Calculated properties

- Y3Al (Pm-3m): HSE computed bandgap 0.00 eV
- SnSi$_{6}$C (P3m1), Ge$_{Sn}$, 1 of 4 replaced: GGA-PBEsol (remark: doubtful) mean density of states in a window of roughly ±0.4 eV centred on E$_{F}$ 0.148 states/eV per atom
- Pb$_{3}$Sn$_{2}$SeTe$_{4}$ (Imm2), (100) facet, 8.9 Å thin film: DFT-LDA (remark: doubtful: it includes the strain energy of another functional's geometry) surface energy per unit area 0.39 J/m²
- SrCF (C2/m), (010) facet, 4.1 Å thin film: SevenNet-0 (machine-learned potential) surface energy per unit area 0.48 J/m²
- Sr$_{2}$Ta$_{2}$O$_{7}$ (C2/m), (110) facet, 5.6 Å thin film: r²SCAN+D3(BJ) electron affinity 2.30 eV
- Na$_{2}$ZnPH (P2$_{1}$/m), (100) facet, 6.0 Å thin film: DFT-LDA ionization potential (IP) 2.16 eV
- Co$_{3}$Pt$_{4}$Cu (P4/mmm): MACE-MPA-0 (machine-learned potential) lowest optical-branch frequency at the BZ center (negative for an imaginary mode) 52.61 cm^-1
- ordered LaAl$_{2}$Sn$_{0.5}$Si$_{1.5}$ (Amm2): PET-OMat-S (machine-learned potential) (remark: doubtful: it relaxed to a cell whose proportions differ from the given one's by over 8%) S-wave velocity of the polycrystalline material 1.945 km s⁻¹, θ$_{D}$ from elastic constants 236.8 K
- Ta5Mo4Ni (P4/mmm), (110) surface, 4.5 Å film: HSE computed bandgap 0.00 eV
- CsCl-type CsH: HSE computed bandgap 3.58 eV; vs measured: CsH (Fm-3m): band gap 4.4 eV (at zero pressure)
- Ba$_{3}$Nb$_{2}$O$_{7}$ (I4/mmm), Fe$_{Nb}$, 1 of 4 replaced: r²SCAN lattice parameter along the a axis 4.090 Å, lattice parameter c 21.66 Å, ⟨d⟩ from the doped site to its 6 NNs 2.133 Å, change in cell volume per atom -0.114 %
- PtNiFe6B8 (C2, No. 5): PET-OMat-S (machine-learned potential) formation energy per atom -0.27 eV/atom
- TaV$_{3}$Ga$_{2}$C$_{2}$ (P3m1): HSE bulk elastic modulus 197 GPa
- SrCaAuN (Cmcm), (110) facet, 10.8 Å thin film: rMS-RPBEl (remark: doubtful: it includes the strain energy of another functional's geometry) surface energy per unit area 0.87 J/m²
- Ti$_{2}$Ru (Cmcm), (110) facet, 8.9 Å thin film: r²SCAN+SOC (remark: doubtful: it includes the strain energy of another functional's geometry) surface energy per unit area 2.62 J/m²
- RhPt$_{3}$Zn$_{4}$ (P4/mmm): r²SCAN lattice parameter along the a axis 4.276 Å, lattice parameter c 6.062 Å
- ordered Ta$_{0.375}$Nb$_{0.625}$ (P4/mmm), (110) facet, 9.3 Å thin film: GGA-PBEsol surface energy per unit area 2.40 J/m²
- ordered ZnSn$_{0.5}$Ge$_{0.5}$O$_{3}$ (R3): DFT-LDA directionally averaged hole effective mass (harmonic mean) 2.559 m0, ΔE$_{mix}$ vs. R3c ZnSnO$_{3}$ and R3c ZnGeO$_{3}$ 2.996 meV per atom
- Ga$_{5}$AlN$_{3}$As$_{3}$ (P31m): PET-OMAD-S (machine-learned potential) formation energy per atom -0.20 eV/atom
- PtNi$_{2}$Al$_{3}$ (Pmmm), Ga$_{Al}$ (next to 6 Al, 6 Ni and 2 Pt), 1 of 12 replaced: GGA-PBEsol mean density of states in a window of roughly ±0.4 eV centred on E$_{F}$ 0.417 states/eV per atom
- CsK$_{2}$CdF$_{5}$ (Immm), neutral K$_{i}$, cell size N$_{atoms}$ = 36: GGA-PBEsol computed largest gap near E$_{F}$ 4.280 eV, computed HOMO-LUMO gap 0.000 eV
- Ca$_{2}$CoC$_{2}$N$_{2}$ (Ibam), Ga$_{Co}$, 1 of 4 replaced: r²SCAN ΔE$_{sub}$ 2.56 eV
- Mg2Pt3Al (Cmmm), (010) surface, 18.5 Å film: r²SCAN surface energy per unit area 1.72 J/m²
- TaNb$_{3}$VN$_{5}$ (Amm2), neutral Vac$_{Nb}$ (site 3 of 3), 50 atoms per supercell, pure elements as reference: GGA-PBEsol formation energy E$_{f}$ 4.02 eV